amorphous Ga-Zn-O with Ga:Zn = 5:1, O atom (bonded to 2 Ga and 1 Zn; 3.57 Å from the defect) at an O vacancy holding two H (charge +2; as one H on metal and a hydroxyl; the missing O was bonded to 3 Ga; nearest metals Ga at 1.9 Å, Ga at 2.0 Å, Ga at 2.1 Å, Zn at 3.0 Å and Ga at 3.1 Å) by r²SCAN (remark: such values missed their lab check; a learned potential made the glass) -> quadrupole coupling C_Q of ¹⁷O 5.76 MHz, field-gradient asymmetry η 0.28